Computed values

Formula & Symmetry & System & Functional & Remark & Formation energy [eV] \\
\hline
AgZn4In & F-43m & neutral antisite In on the Zn sublattice, 24 atoms per supercell, pure elements as reference & PET-OMat-S (machine-learned potential) & - & 0.6 \\
HfSbSe4 & C2/m & neutral Hf vacancy, 36 atoms per supercell, pure elements as reference & rVV10 & - & 6.6 \\
Cd3ZnSe2Te2 & Amm2 & neutral Zn vacancy, 32 atoms per supercell, pure elements as reference & HSE06 & doubtful: it includes the strain energy of another functional's geometry & 3.5 \\
Cd5ZnS4Se2 & Cm & neutral Cd vacancy (site 2 of 5), 24 atoms per supercell, pure elements as reference & MACE-MPA-0 (machine-learned potential) & - & 2.7 \\
SrAgVTe3 & P21/m & neutral vanadium vacancy, 24 atoms per supercell, pure elements as reference & r2SCAN & - & 2.4 \\
Sc2CoNiGa10 & P4/mmm & neutral Ga vacancy (next to 8 Ga and 4 Sc), 28-atom cell, from the pure elements & LDA & doubtful: it includes the strain energy of another functional's geometry & 1.3 \\
Ag6TaNbS8 & P-4m2 & neutral antisite Nb on the Ag sublattice (site 2 of 3), 32 atoms per supercell, pure elements as reference & HSE06 & doubtful: it includes the strain energy of another functional's geometry & 0.2 \\
Cs2RbGaF6 & Fm-3m & neutral Rb-on-Cs antisite, 40-atom cell, from the pure elements & r2SCAN & - & 0.2 \\